Co₃NiSi₈ (Cmmm), -1% uniaxial strain along [010] | MACE-MPA-0 (machine-learned potential) | E_strain: 0.444 meV atom⁻¹ | axial stress under uniaxial loading (tensile positive): -1.108 GPa
Fe₂PtPdNi₂ (P2/m), +2.25% shear strain between [001] and [010] | MACE-MPA-0 (machine-learned potential) | E_strain: 1.431 meV atom⁻¹ | shear stress component: 1.541 GPa
GeSi2O6 (C222), -0.75% biaxial strain in the (001) plane | rigid-ion Morse (force field) | E_strain: 0.687 meV atom⁻¹ | ⟨σ_∥⟩ (tension positive): -0.987 GPa
In4Se3S (P3m1), +1% biaxial strain in the (0001) plane | SevenNet-0+D3(BJ) (machine-learned potential) | E_strain: 1.536 meV atom⁻¹ | ⟨σ_∥⟩ (tension positive): 0.825 GPa
HfZr₂NbO₈ (P4̄m2), +3% uniaxial strain along [100], other dimensions held | MACE-MPA-0 (machine-learned potential) | E_strain: 10.13 meV atom⁻¹ | axial stress under uniaxial loading (tensile positive): 9.118 GPa
MgZnHg₆SeSTe₆ (R3m), -0.75% biaxial strain in the (0001) plane | PET-OMat-S+D3(BJ) (machine-learned potential) | E_strain: 0.843 meV atom⁻¹ | ⟨σ_∥⟩ (tension positive): -0.575 GPa
Zn₃InGaO₆ (R3m), +3.6% biaxial strain in the (0001) plane | GGA-PBEsol | E_strain: 21.92 meV atom⁻¹ | ⟨σ_∥⟩ (tension positive): 7.891 GPa
Ga₆AlInP₈ (Pm), -1.6% uniaxial strain along [010] | GFN1-xTB (tight binding) | E_strain: 1.826 meV atom⁻¹ | axial stress under uniaxial loading (tensile positive): -1.655 GPa
In3Ga5N8 (Pm), +0.5% biaxial strain in the (001) plane | GFN1-xTB (tight binding) | E_strain: 0.405 meV atom⁻¹ | ⟨σ_∥⟩ (tension positive): 0.859 GPa
ordered Cd₀.₂Mg₀.₈O (I4̄m2), -0.8% biaxial strain in the (001) plane | SCAN | E_strain: 0.496 meV atom⁻¹ | ⟨σ_∥⟩ (tension positive): -0.695 GPa
CsBa₂AsBr₂ (P6̄m2), +1.5% biaxial strain in the (0001) plane | r²SCAN | E_strain: 2.703 meV atom⁻¹ | ⟨σ_∥⟩ (tension positive): 0.687 GPa
ordered Cd₀.₂Hg₀.₈S (R3m), -2.4% biaxial strain in the (0001) plane | SevenNet-l3i5 (machine-learned potential) | E_strain: 7.762 meV atom⁻¹ | ⟨σ_∥⟩ (tension positive): -1.947 GPa
In5PAs4 (I-4m2), +4.5% biaxial strain in the (001) plane | optB86b-vdW | E_strain: 22.25 meV atom⁻¹ | ⟨σ_∥⟩ (tension positive): 2.700 GPa
KSrHfBiO₆ (F4̄3m), +0.75% biaxial strain in the (001) plane | vdW-DF-cx | E_strain: 1.696 meV atom⁻¹ | ⟨σ_∥⟩ (tension positive): 2.461 GPa
ZrTe₂, two-dimensional (2D) nanosheet, +3% biaxial strain in its plane | GGA-PBEsol | E_strain: 10.79 meV atom⁻¹ | average in-plane stress σ_2D (+ tensile, − compressive): 1.427 N/m
rock salt ZnO (Fm3̄m), +2% biaxial strain in the (111) plane, other dimensions held | SevenNet-l3i5 (machine-learned potential) | E_strain: 9.758 meV atom⁻¹ | ⟨σ_∥⟩ (tension positive): 7.439 GPa